DFT results

Task: estimate the r²SCAN with half a core hole result for an O atom (of a hydroxyl; neighbours In at 2.13 Å (which has 5 O), In at 2.19 Å (6 O); H at 0.979 Å; 0.98 Å from the defect) at interstitial H (charge +1; as a hydroxyl; nearest metals Zn at 2.3 Å, In at 2.5 Å, In at 2.6 Å, Ga at 2.8 Å and Zn at 3.0 Å) in InGaZnO4 with an amorphous structure (broadening width 1 eV, energies corrected to reproduce the experimental peak in ZnO) (remark: not checked against measurements; a learned potential made the glass).
Answer: oxygen K-edge photoabsorption cross section at peak 1 of 2 1.08 Mb and X-ray absorption cross-section σ at the 2nd of 2 O K-edge peaks 1.05 Mb